Crystal & Symmetry & Theory & Remark & Formation energy from the elements [eV atom⁻¹] \\
\hline
Ta$_4$Rh$_3$Au$_5$ & Cm & LDA & - & -0.2 \\
CaIrRuSn$_2$ & I$\bar{4}$m2 & RPA@r2SCAN & - & -0.3 \\
AlCo$_3$Pt$_2$ & P2/m & PET-OMat-S (machine-learned potential) & - & -0.2 \\
NaSnH & P21/m & MACE-MPA-0 (machine-learned potential) & - & -0.1 \\
MgScCu$_3$Ag & R3m & LDA & doubtful: it includes the strain energy of another functional's geometry & -0.2 \\
Cs$_2$HfCl$_4$Br$_2$ & I4/mmm & r²SCAN & - & -2.2 \\
RuNi$_7$ & Fm$\bar{3}$m & LAK & doubtful: it includes the strain energy of another functional's geometry & 0.0 \\
MgYNi$_2$Si$_2$ & P$\bar{3}$m1 & LDA & - & -0.7 \\